formula; symmetry; method; formation energy from the elements [eV per atom]
HfZrTaTe4Se2; Cm; r2SCAN+rVV10; -1.0